Computed values

Crystal & Symmetry & System & Theory & Remark & E_f [eV] \\
\hline
Sc2IrCo3 & R-3m & neutral Sc vacancy, 24-atom cell, from the pure elements & DFT-PBEsol & - & 3.36 \\
Pb6Se5Te & C2/m & neutral vacant Se site (Va_Se) (site 1 of 3), 36 atoms per supercell, pure elements as reference & MACE-MPA-0 (machine-learned potential) & - & 1.85 \\
Ga3Al3AsSb5 & P3m1 & neutral Ga-on-Sb antisite defect (Ga_Sb) (site 1 of 5), 36 atoms per supercell, pure elements as reference & PET-OMat-S+D3(BJ) (machine-learned potential) & - & 1.22 \\
inverse spinel nickel manganite & Imma & neutral vacant Ni site (Va_Ni), 28 atoms per supercell, pure elements as reference & hybrid DFT (HSE06) & doubtful: it includes the strain energy of another functional's geometry & 4.58 \\
Rh3IrGe4 & Pm & neutral Ge-on-Ir antisite defect (Ge_Ir), 32 atoms per supercell, pure elements as reference & DFT (r2SCAN) & - & 1.31 \\
Ta3VN4 & P-6m2 & neutral interstitial O (O_i), 32 atoms per supercell, pure elements as reference & hybrid DFT (HSE06) & doubtful: it includes the strain energy of another functional's geometry & 5.08 \\
WTiMo2S8 & Imm2 & neutral Ti-on-Mo antisite, 24-atom cell, from the pure elements & vdW-DF2 & doubtful: it includes the strain energy of another functional's geometry & -0.31 \\
VMoMn4 & F-43m & neutral vacant Mo site (Va_Mo), 24 atoms per supercell, pure elements as reference & DFT-PBEsol & - & 3.84 \\
In3NPSb & Cm & neutral vacant Sb site (Va_Sb) (site 1 of 2), 36 atoms per supercell, pure elements as reference & DFT (LDA) & doubtful: it includes the strain energy of another functional's geometry & 0.95 \\
Ba2Mg3AlGe4 & P-4m2 & neutral Ba self-interstitial (Ba_i), 30 atoms per supercell, pure elements as reference & optB88-vdW & doubtful: it includes the strain energy of another functional's geometry & 4.21 \\
Sn5Ge4Si & Cm & neutral Sn vacancy (site 2 of 5), 30-atom cell, from the pure elements & DFT-PBEsol & - & 1.47 \\
TaRhCu4 & F-43m & neutral H interstitial, 24-atom cell, from the pure elements & N12 & doubtful: it includes the strain energy of another functional's geometry & 0.35 \\
Ti4TaGe3 & I4/mcm & neutral vacant Ge site (Va_Ge) (next to 2 Ta and 8 Ti), 32 atoms per supercell, pure elements as reference & DFT-PBEsol & - & 3.94 \\
Sc3Cu6Ga5 & C2/m & neutral vacant Ga site (Va_Ga) (5-fold site), 28 atoms per supercell, pure elements as reference & SOGGA & doubtful: it includes the strain energy of another functional's geometry & 2.21 \\
4H-germanium carbide & P63mc & neutral interstitial Cu (Cu_i), supercell size: 32 atoms, chemical potential limit: Ge-rich & DFT-PBEsol & - & 5.44 \\
RbNaPtF6 & P312 & neutral interstitial H (H_i), 27 atoms per supercell, pure elements as reference & MS-B86bl & doubtful: it includes the strain energy of another functional's geometry & 0.60 \\
Ba2Pt3 & C2/c & neutral Pt interstitial, 30-atom cell, Ba-rich & DFT (r2SCAN) & - & 2.80 \\
Nb4NiInC2 & P-6m2 & neutral Nb self-interstitial (Nb_i), 32 atoms per supercell, pure elements as reference & r2SCAN+rVV10 & - & 7.66 \\
Y4AsPSe2 & P2/m & neutral Y vacancy (next to 1 As, 2 P and 3 Se), 32-atom cell, from the pure elements & DFT (r2SCAN) & - & 2.81 \\
ScPdSn & P-62c & neutral Sc-on-Pd antisite defect (Sc_Pd) (10-fold site), 36 atoms per supercell, pure elements as reference & PET-MAD-S 1.6 (machine-learned potential) & - & 2.78 \\
Gd3AlO6 & Cmc21 & neutral vacant Al site (Va_Al), 40 atoms per supercell, pure elements as reference & DFT-PBEsol & doubtful & 10.85 \\
CaPt3B & P-31m & neutral Ca self-interstitial (Ca_i), 30 atoms per supercell, pure elements as reference & r2SCAN+SOC & doubtful: it includes the strain energy of another functional's geometry & 4.14 \\
YCuAs2 & C2/m & neutral interstitial O (O_i), 32 atoms per supercell, pure elements as reference & DFT (r2SCAN) & - & -1.97 \\
Zr3Co8Zn & Cm & neutral Co-on-Zr antisite defect (Co_Zr) (next to 12 Co and 4 Zr), 36 atoms per supercell, pure elements as reference & r2SCAN+rVV10 & doubtful: it includes the strain energy of another functional's geometry & 0.69 \\
HgBa2CuO4 & P4/mmm & neutral interstitial Li (Li_i), 32 atoms per supercell, pure elements as reference & vdW-DF-cx & doubtful: it includes the strain energy of another functional's geometry & -0.86 \\
MnCr2Se4 & P-1 & neutral Se self-interstitial (Se_i), 28 atoms per supercell, pure elements as reference & MACE-MPA-0 (machine-learned potential) & doubtful & 2.28 \\
Mg2RhAl4Ge2 & C2/m & neutral vacant Ge site (Va_Ge), 36 atoms per supercell, pure elements as reference & PET-OMat-S (machine-learned potential) & - & 1.53 \\
Ga2Al2PAs3 & Amm2 & neutral As vacancy (site 1 of 2), 32-atom cell, from the pure elements & DFT (LDA) & doubtful: it includes the strain energy of another functional's geometry & 3.50 \\
ordered In0.4Ga0.6P0.2As0.8 & Cm & neutral vacant In site (Va_In), 30 atoms per supercell, pure elements as reference & DFT-PBEsol & - & 3.17 \\
Zn7S4Se3 & Cm & neutral vacant S site (Va_S) (site 1 of 4), 28 atoms per supercell, pure elements as reference & DFT (r2SCAN) & - & 4.06 \\
Pt3CuAl2 & P4/mmm & neutral vacant Cu site (Va_Cu), 24 atoms per supercell, pure elements as reference & DFT-PBEsol & - & 0.98 \\
Cd2Hg3Zn2Te7 & Cm & neutral Te vacancy (site 2 of 7), 42-atom cell, from the pure elements & DFT-PBEsol & - & 1.47 \\